fct CoPt, Be substituting for Co, 1 in every 16 substituted by GGA-PBEsol -> substitution energy E$_{sub}$ -0.69 eV